Formula	Functional	Remark	Result
single Si atom adsorbed on Ru(0001) with a monolayer of H in the fcc hollow sites	r2SCAN+rVV10	this method missed its lab check on barriers	adatom migration barrier for hopping in the most favourable direction 0.802 eV
single Ti atom adsorbed on Ag(111) at a biaxial strain of −1.5%	r2SCAN+rVV10	not checked against measurements	adatom migration barrier for hopping in the most favourable direction 0.021 eV
isolated Nb atom on a single MoSe2 layer	DFT (PBEsol)	the same calculation in r2SCAN+rVV10 missed its lab check on barriers; a closer site of lower spin may have been missed	adatom migration barrier for hopping in the most favourable direction 0.757 eV
single Ru atom adsorbed on a pseudomorphic Co bilayer on Rh(111)	r2SCAN+rVV10	not checked against measurements; the search for paths was incomplete; a lower site may have been missed; it's partly embedded in the top layer; functionals disagree on its spin; the added element's arrangement is assumed	adatom migration barrier for hopping in the most favourable direction 0.392 eV; E_exch, barrier for swapping with a top-layer atom 0.510 eV